Calculated properties

Formula & Space group & Case & Method & Remark & Energy of formation [eV] \\
\hline
Ga2RhSr6 & P31m, #157 & neutral gallium vacancy, 27-atom supercell, elemental reference states & r2SCAN & - & 1.2 \\
Au4SbSr & F-43m, #216 & neutral antimony vacancy, 24-atom supercell, elemental reference states & MS1 & doubtful: it includes the strain energy of another functional's geometry & 0.2 \\
YGa6Al & P4/mmm & neutral Ga vacancy (site 1 of 2), 64-atom cell, from the pure elements & r2SCAN & - & 0.5 \\
Zr8In2C3N3 & P-3m1 & neutral Zr-on-In antisite, 48-atom cell, from the pure elements & HSE06 & doubtful: it includes the strain energy of another functional's geometry & 1.7 \\
Al3In2N5 & I-4m2, #119 & neutral aluminum antisite on the indium site, 50-atom supercell, elemental reference states & LDA & doubtful: it includes the strain energy of another functional's geometry & -2.9 \\
Ge2Si5Sn3 & Imm2, #44 & neutral germanium vacancy (next to 4 Sn), 30-atom supercell, elemental reference states & r2SCAN & - & 1.5 \\
CuMoNi & P-6m2, #187 & neutral molybdenum antisite on the copper site, 36-atom supercell, elemental reference states & HSE06 & doubtful: it includes the strain energy of another functional's geometry & 1.6 \\
AgAl4Cu3La2 & P-4m2, #115 & neutral lanthanum antisite on the aluminum site (site 1 of 3), 30-atom supercell, elemental reference states & MS-B86bl & doubtful: it includes the strain energy of another functional's geometry & 1.7 \\